compound; space group; theory; absorption of a small sphere in water (400 to 700 nm) [μm²/μm³]; absorption of a small sphere in water (700 to 1350 nm) [μm²/μm³]
tetragonal Ru2In2Ga; P4/mbm, #127; r²SCAN; 15; 7.3
tetragonal Au2Al2Bi; I4/mmm, #139; r²SCAN; 11; 2.7
tetragonal ordered Ba0.2Sr0.8Zn; P4/mmm, #123; r²SCAN; 39; 7.1
PaSc2Co2; Immm; r²SCAN; 11; 4.0
CaLa3Zn4; P4/mmm; r²SCAN; 23; 5.7
orthorhombic AlIrO4; Cmmm, #65; r²SCAN; 15; 10
Au5InTe; P4/mmm; r²SCAN; 21; 3.7
monoclinic Mg3NiGa3; C2/m, #12; r²SCAN; 13; 4.3
orthorhombic YAu4Ge2; Cmmm, #65; r²SCAN; 18; 5.5
tetragonal Ca2MgIr3Ge4; P-4m2, #115; r²SCAN; 28; 4.9
Au4GaBi5; C2/m; r2SCAN+rVV10; 12; 2.8
tetragonal CrPd2Pt; P4/mmm, #123; r²SCAN; 18; 3.1
tetragonal Ca2PdCu3Ga4; P-4m2, #115; r²SCAN; 28; 3.4
cubic TiFePtGa; F-43m, #216; r²SCAN; 11; 4.7
La5YAg6; Cmmm; r²SCAN; 27; 7.6
tetragonal Nb2Co2Al; P4/mbm, #127; r²SCAN; 9.1; 3.3
orthorhombic AuSb; Cmcm, #63; r2SCAN+rVV10; 12; 3.9
monoclinic Ca3Sc2HfAs6; C2/m, #12; r²SCAN; 20; 9.4
orthorhombic La3Pt2Zn9; Immm, #71; r²SCAN; 19; 4.5
tetragonal YGeSe; I4/mmm, #139; r²SCAN; 23; 5.0
cubic ScZrIrAg; F-43m, #216; r²SCAN; 19; 7.0
TiPt9Al2; P4/mmm; r²SCAN; 8.6; 2.9
wurtzite InBi; -; r2SCAN+rVV10; 10; 2.4
monoclinic Y2GaSn; P2_1/m, #11; r²SCAN; 15; 7.8